Simulation summary

formula, case, theory, remark, result
bare monoclinic HfO2(-111), "reaction AlCl3 → AlCl2* + Cl* (dissociative adsorption), 1.31 nm² cell", r²SCAN+rVV10, -, "zero-point energy correction to the adsorption energy before reaction 0.05 eV; ZPE correction to the reaction energy, separated reactants to product 0.06 eV"
InF3(01-12) facet, "ligand transfer F* + Zn(CH3)2 → CH3* + ZnF(CH3), which hands CH3 to a top In atom (originally bonded to 6 F), A = 1.17 nm² per surface cell", r²SCAN+rVV10, -, zero-point correction to the adsorption energy before reaction 0.01 eV
amorphous Si3N4 with 4.3 NH2 and 4.3 NH per nm², "etch step (*N)3Si(NH2) + HCl(g) → (*N)2SiCl(NH2) + *NH (HCl breaking the Si-N back bond), one Si at the site coordinated before the step to N at 1.73, 1.73, 1.79 and 1.79 Å, 1.16 nm² simulation cell", r²SCAN+rVV10, "a proton is already shared or passed in the adsorbed state; one patch of a glass that a learned potential made; one site of one small amorphous model; the surface is metastable, as it has a lower form", zero-point correction to the adsorption energy before reaction 0.15 eV
bare GaAs(110) surface, "reaction Ti(NMe2)4 → Ti(NMe2)3* + NMe2* (dissociative adsorption), lateral cell area of 1.35 nm²", r²SCAN+rVV10, -, "zero-point energy correction to the adsorption energy before reaction 0.05 eV; ZPE correction to the reaction energy, separated reactants → product -0.01 eV"
otherwise bare AlN(10-10), "reaction Ga(C2H5)3(g) + NH2* → NH(Ga(C2H5)2)* + C2H6(g) (exchange with a surface group; the two bonds swap partners) at a surface Al atom, next to an H-covered N atom, in-plane cell area 1.23 nm²", r²SCAN+rVV10, -, "zero-point energy correction to the adsorption energy before reaction 0.07 eV; ZPE correction to the reaction energy, separated reactants → separated products 0.00 eV"
bare hexagonal La2O3(0001), "etch step SF4(g) → F (on 3 La) + SF3 (on 2 La and 1 O), with the surface's La-O formed (SF4 breaking its S-F bond), 1.20 nm² cell", r²SCAN+rVV10, the adsorbed state is a chemically bound adduct; the path starts from an adduct, ZPE correction to the reactant adsorption energy 0.01 eV
"fluorinated monoclinic-phase ZrO2(-111), surface F density 18.0 nm⁻²", "etch step HCl(g) → Cl (on 1 Zr) + H (on 1 O), with the surface's Zr-F, Zr-F and Zr-F formed, and F-Zr, Zr-F and Zr-F parted (HCl splitting its H-Cl bond, starting over Zr and O), 1.33 nm² slab model", r²SCAN+rVV10, "the surface is metastable, as it has a lower form", ZPE correction to the reactant adsorption energy 0.05 eV; zero-point energy correction to the reaction energy relative to the separated reactants 0.14 eV
"ZrF4 (β polymorph), (100) surface", "ligand transfer F* + Zn(C2H5)2 → C2H5* + ZnF(C2H5), which hands C2H5 to a top Zr atom (originally bonded to 6 F), A = 1.54 nm² per surface cell", r²SCAN+rVV10, -, zero-point correction to the adsorption energy before reaction 0.05 eV; ZPE correction to the reaction energy (separated reactants → separated products) -0.01 eV